trigonal ZnPb5Se3Te3 in P3m1 by DFT-PBEsol -> calculated E_gap 0.21 eV
hexagonal GaIr3Ge2 in P6/mmm by HSE03 -> calculated E_gap 0.00 eV
monoclinic ReVSe3Te in Pm by PBEsol+DMFT -> calculated E_gap 0.00 eV
tetragonal CoScC in P42/mmc, AFM, alternating (001) planes by DFT (r2SCAN) -> calculated E_gap 0.00 eV
orthorhombic Ni6Co2FeMn3 in Pmm2, biaxially strained by -1% in the (001) plane by hybrid DFT (HSE06) -> calculated E_gap 0.00 eV
monoclinic CuAg7 in C2/m by DFT (r2SCAN) -> calculated E_gap 0.00 eV
orthorhombic Sc4P2SbAsO16 in Immm, +2.4% [010] uniaxial strain by hybrid DFT (HSE06) -> calculated E_gap 2.82 eV
monoclinic AlLiO2 in Cm by SOGGA11-X -> calculated E_gap 7.22 eV
hexagonal HfBe2 in P6/mmm by GW (G0W0@PBEsol) -> calculated E_gap 0.00 eV
trigonal Sn2CuNi8Bi in P3m1 by hybrid DFT (HSE06) -> calculated E_gap 0.00 eV
thortveitite-type Sc2Si2O7 by MS1 -> calculated E_gap 4.98 eV
Li3LuBi2 in P-3m1 by r2SCAN-L -> calculated E_gap 0.00 eV
tetragonal BeCuSe2 in I-42d, uniaxial strain ∥ [110]: +1%, transverse dimensions constant by DFT (r2SCAN) -> calculated E_gap 0.00 eV
tetragonal LiAgBa2Te2F2 in P-4m2, [001]–[100] shear strain: +2.25% by hybrid DFT (HSE06) -> calculated E_gap 2.93 eV
orthorhombic RhSr2CaO5 in Immm by DFT-PBEsol -> calculated E_gap 0.00 eV
tetragonal Tl2SeCl4Br2 in I4/mmm, biaxially strained by +1.5% in the (001) plane by SCAN -> calculated E_gap 2.46 eV